{"formula": "Fe2PtAu3Ir2", "sg": "Pmmm", "case": "-0.8% biaxial strain in the (010) plane", "xc": "DFT-r2SCAN", "magnetic moment per atom [Bohr magnetons per atom]": 1.13}
{"formula": "Co3Zn2", "sg": "P4/mmm", "xc": "optPBE-vdW", "remark": "doubtful", "magnetic moment per atom [Bohr magnetons per atom]": 0.77}
{"formula": "Co7PdNi2", "sg": "P3m1", "xc": "DFT-r2SCAN", "magnetic moment per atom [Bohr magnetons per atom]": 1.45}
{"formula": "Gd2S2Te", "sg": "P-3m1", "case": "on the lattice of Ac2S2Te", "xc": "DFT-HSE06", "magnetic moment per atom [Bohr magnetons per atom]": 2.80}